Simulation summary

[DFT-PBEsol] low-cristobalite SiO₂(101) (single-silanol coverage: 4.9 nm⁻²), band of the O-H stretch of weakly hydrogen-bonded OH bonded to Si (the 3rd highest in wavenumber of 3 such; one mode per cell) at the reacting site after the step Hf-O-H* + HfCl4 → Hf-O-HfCl3* + HCl (earlier: HfCl4 binds at O-H and loses Cl as HCl, then H2O replaces the grafted group's Cl with OH, releasing HCl (three times)), 1.6 nm² cell (remark: the product may have lower forms): mean bond distance of the stretching bonds = 0.988 angstrom